Calculated properties

compound & space group & system & theory & remark & result \\
\hline
SiBr2CH3 adsorbate on the silicon-terminated (111) face of TiSi2 in the C54 structure & - & - & rev-vdW-DF2 & this method missed its lab check & formation energy referenced to gas-phase CH4, SiH4, HBr and H2 -2.30 eV \\
an isolated pair of neutral Fe and Co atoms & - & lowest electronic state found, relative to the separate atoms & scalar-relativistic r2SCAN & not checked against measurements; r2SCAN's free Co atom has a configuration that isn't the lowest in CCSD(T) & interaction energy at a separation of 0.8 Å 178.8 eV; interaction energy at a separation of 0.9 Å 103.3 eV; interaction energy at a separation of 1 Å 58.96 eV; interaction energy at a separation of 1.1 Å 33.42 eV; interaction energy at a separation of 1.2 Å 19.17 eV; interaction energy at a separation of 1.3 Å 10.88 eV \\
beta-Ga2O3 & C2/m & Sb on Ga's site, octahedral Ga site, neutral, 1e20 defects/cm³, averaged over directions & PBEsol (partly with r2SCAN force constants) + T-matrix and Boltzmann transport & the same calculation in r2SCAN missed its lab check & LTC at 300 K with the defect modelled solely by its mass difference ΔM 16.2 W/m·K; κ_lat at 300 K with the defect modeled as a pure force-constant perturbation 13.1 W/m·K \\
interstitial-type O defect near the boundary of non-crystalline HfO2 on non-crystalline InGaZnO4 & - & distance to interface 1 = 3.9 Å, in a-HfO2, local coordination 3 Hf + 1 O at q = +2, 3 Hf at q = -2 & HSE & one site in one model; not converged with the cell's size; this method missed its lab check; includes rebonding & ΔQ (+2/+1) 11.7 amu^½ Å \\
decomposition of adsorbed Al(N(CH3)2)(acac) to adsorbed Al(acac) and N(CH3)2 fragments on IrAl(110) with Al/Ir termination & - & acac: acetylacetonate & RPBE//rev-vdW-DF2 & - & ETS − EIS, with the adsorbed reactant as initial state 1.25 eV \\
GeH4 adsorbed on fluorinated α-Al2O3(0001), with 15.3 bridging F per nm² & - & coverage 0.73 per nm², intact & RPBE-D3//r2SCAN+rVV10 & not checked against measurements & adsorbate binding energy Eb (more negative = stronger binding) -0.19 eV \\
amorphous Y2Si2O7 & - & reaction Y-O + H2O → Y-OH + H-O of one molecule with one Y-O bond, lowest found in a search over such bonds & r2SCAN+rVV10 & this method missed its lab check on reaction energies; a learned potential made the glass; the search is unsure in glasses with a metal; the attacked bond doesn't fully break & ΔEr with respect to the isolated gas molecule and the empty glass host (exothermic if < 0) -1.73 eV \\
gas-phase reaction Ga(acac)3 + HF → GaF(acac)2 + Hacac & - & acac: acetylacetonato & ωB97M(2)//PBE0-D3(BJ) & not checked against measurements; the barrier from the reactants' complex may be much higher & one-step enthalpic barrier at 298 K, measured from the isolated reactants 63.6 kJ mol⁻¹ \\
YF3(010) & - & reaction Y* + F* + HCl(g) → YCl* + HF(g) at a top Y atom (originally bonded to 8 F), 1.66 nm² cell & r2SCAN+rVV10 & not checked against measurements & reaction energy of the ligand's uptake 0.12 eV \\
Ta(N(CH3)2)4(NH) adsorbed on N-terminated ε-TaN(10-11) & - & - & RPBE//rev-vdW-DF2 & the same calculation in rev-vdW-DF2 missed its lab check; some starts fell apart, so it may be short-lived & E_f (vs. Ta(s), CH4(g), NH3(g), H2(g)) 7.55 eV \\
antiferroelectric PbZrO3 & - & sodium atom occupying a zirconium lattice site & HSE & the host's gap is unsure & (−3/−1) charge transition level above the VBM 0.73 eV; (−3/−1) charge transition level below the CBM 3.15 eV \\
Al3Sc & Pm-3m & L12 structure, in tension along [111], other stresses relaxed & RPBE & - & true tensile stress at 1% strain 1.60 GPa; true tensile stress at 2.5% strain 3.73 GPa; true tensile stress at 5% strain 6.65 GPa; true tensile stress at 7.5% strain 8.96 GPa; true tensile stress at 10% strain 10.8 GPa; true tensile stress at 12.5% strain 12.1 GPa \\
gaseous GaMe(Me-amd) & - & name: (N,N'-dimethylacetamidinato)(methyl)gallium & PBE0-D3(BJ)//ωB97X-D3(BJ) & not checked against measurements & IE_v 6.34 eV; adiabatic ionization potential 5.13 eV; EA_vert 0.20 eV; adiabatic EA 0.73 eV; negative-ion vertical detachment energy 1.20 eV \\
elementary step SiCl2CH2CHCH2* → SiClCH2CHCH2* + Cl* on the Si-terminated (011) surface of IrSi (axes b < a < c) & - & - & RPBE//rev-vdW-DF2 & not checked against measurements & ΔE_rxn (species adsorbed separately) -0.42 eV \\
isolated neutral As–In atom pair & - & lowest electronic state found, relative to the separated-atom limit & scalar-relativistic ωB97M-V & not checked against measurements & interaction energy at a separation of 2.2 Å -0.878 eV; interaction energy at a separation of 2.4 Å -1.439 eV \\
amorphous InGaZnO4 with a low mass density of 5.24 g cm⁻³ & - & O atom (bonded to 1 In and 2 Ga at 1.84 to 2.13 Å), sample 3, generated by quenching, no defect introduced & HSE06 on r2SCAN geometries & such values missed their lab check; a learned potential made the glass & ¹⁷O quadrupole coupling C_Q (eQV_zz/h) 4.91 MHz \\
reaction SiOC(CH3)(CHC(CH3)(O))* → acac* + Si* on Si-terminated NiSi2(111) & - & acac: acetylacetonate & harmonic transition-state theory on r2SCAN+rVV10//rev-vdW-DF2 & the same calculation in rev-vdW-DF2 missed its lab check on barriers & log10 kf(200 °C) in s⁻¹ 2.1; log10 kf(300 °C) in s⁻¹ 4.2; log10 kf(400 °C) in s⁻¹ 5.7; log10 kb (s⁻¹ per site, unit coverages) at 300 °C 5.3 \\
pristine ruthenium (0001) substrate & - & O atom (in CO; bonded to C) of reacted COS (split into CO (on Ru) and S (on Ru)), coverage = 0.99/nm2 & r2SCAN on r2SCAN+rVV10 geometries & other products may be lower & O Bader charge (ground state) -1.14 e; Bader charge of O with the core hole (hole charge included) -0.72 e; ΔN_Bader of the adsorbate (core-hole state minus ground state, overestimates charge transfer) 0.94 \\
Pd interstitial in a-TaN & - & seeded in the largest open-volume sites and relaxed, site-averaged & PBEsol on r2SCAN geometries & the same calculation in r2SCAN missed its lab check; a learned potential made the glass; the glass settled further at some sites; single hops understate the barrier to diffusion & activation energy of the lowest-barrier elementary jump 2.03 eV; E_sol at the saddle point of the easiest hop, referenced to bulk Pd 2.24 eV \\
atomic H adsorbed on Ir(111) precovered with 13.6 F per nm² & - & 1.03 nm² cell & rev-vdW-DF2 & this method missed its lab check on clean surfaces & ΔEf (vs. H2(g)) -0.45 eV; adsorption energy difference from the bare surface (positive if weaker) 0.05 eV \\
α-quartz SiO2 & - & rhenium atom occupying a silicon lattice site, overall spin moment 2 μB when the defect charge is +1, 1 μB when it is 0 & DD-r2SCAN & such values missed their lab check & emission linewidth at 0 K for electron capture by the +1 charge state 0.57 eV; PL band width W(0 K) for hole capture by the 0 state 0.60 eV \\
gas-phase dissociative ionization e⁻ + AlMe → Al + CH3⁺ + 2 e⁻ & - & - & CCSD(T)//ωB97X-D3(BJ) & not checked against measurements & thermochemical threshold Eth(0 K) 12.85 eV \\
gas-phase reaction MoO2Br2 + Si(OH)(OSiH3)3 → MoO2(OH)Br + SiBr(OSiH3)3 & - & second reactant: a molecular model of a lone silanol; surface modeled: silica & ωB97X-D3(BJ) & - & r_Mo–O (new bond in product 1) 1.86 Å; Mayer bond order of the new Mo-O bond in the first product 0.97; q_Mo (Hirshfeld, product 1) 0.93 e; interatomic distance R(Si-Br) of the newly created bond in the second product 2.22 Å; Mayer bond order (MBO) of the newly formed Si–Br bond in the second product 1.08; Hirshfeld (stockholder) charge on the reaction-centre Si of the second product 0.55 e \\
gaseous Co(SiCl3) & - & name: (trichlorosilyl)cobalt & PBE0-D3(BJ)//ωB97X-D3(BJ) & not checked against measurements; a ground state's spin is unsure & adiabatic ionisation energy to the rearranged cation 7.88 eV; adiabatic EA 1.62 eV; negative-ion vertical detachment energy 1.85 eV \\